DFT results

A Mn_Si center in 4H-carborundum (in its lowest form at each charge) was studied in DD-r2SCAN (remark: not checked against measurements), where its relaxation volume (charge +1, Fermi level at the valence band top) equals 1.4 Å³, its relaxation volume (charge +1, Fermi level at the conduction band bottom) equals 1.9 Å³, its slope of the formation energy with tensile biaxial strain in the (001) plane (charge +1, Fermi level at the valence band top) equals -73 meV/% and its slope of the formation energy with tensile strain under uniaxial stress along [100] (charge +1, Fermi level at the valence band top) equals -29 meV/%.

Within DD-r2SCAN, a V_Zn center in wurtzite zinc monoxide (in its lowest form at each charge) (remark: not checked against measurements) is found to have a relaxation volume (charge 0) of 4.5 Å³, a slope of the formation energy with tensile biaxial strain in the (001) plane (charge 0) of -43 meV/%, a slope of the formation energy with tensile strain under uniaxial stress along [100] (charge 0, minimum over orientations) of -18 meV/% and a slope of the formation energy with tensile strain under uniaxial stress along [100] (charge 0, maximum over orientations) of -8 meV/%.